Calculated properties

r2SCAN on r2SCAN+rVV10 geometries gives a Pca2_1 ZrO2 (001) slab in vacuum (6 cation layers) (polar axis c, 1×2 cell, with 2 × (OH⁻ added on the positive face and H⁺ added on the negative face), doped with 1 N for O and 1 F for O per 53 Å² cell, dopants in the outermost cation layer at the polarization's positive face) (remark: not checked against measurements; includes a lasting rearrangement of the host; sensitive to the arrangement of H) a change on doping in the vacuum-level step (polarization's positive face minus polarization's negative face) of -0.50 eV.